With DD-PBE0 on HSE06 geometries, we obtain for a defect pair of yttrium at the hafnium position and tantalum at the hafnium position (Y_Hf–Ta_Hf) in HfO2 (Pca2_1, No. 29) (charge +1, spin 1/2, about C1 symmetry, nucleus: Hf with 7 O at 2.03 to 2.28 Å, 4.53 Å from the atom with the most spin) (remark: the electron may be partly the host's own; the isotropic part lacks core polarization) an isotropic component of the ¹⁷⁷Hf hyperfine tensor of 2.26 MHz and a ¹⁷⁷Hf anisotropic hyperfine parameter b (A∥ = a + 2b) of 2.09 MHz.
With r2SCAN+rVV10, we obtain for the band of the Zn-O stretch of O bonded to Hf and Zn (mixed with the bend of OH bonded to Hf and Si; the lower in wavenumber of 2 such; one mode per cell) at the reacting site after the step Hf-O-H* + ZnEt2 → Hf-O-ZnEt* + C2H6 (earlier: HfCl4 binds at O-H and loses Cl as HCl, then H2O replaces the grafted group's Cl with OH, releasing HCl (three times)) on alpha-cristobalite SiO2 (101) surface carrying 4.9 × 10¹⁴ single silanols/cm² (supercell cross-section 1.6 nm²) (remark: such values missed their lab check in r2SCAN+rVV10; the product may have lower forms; less sure, as it couples to atoms that were held) a harmonic vibrational wavenumber ν̃ of 493 cm⁻¹.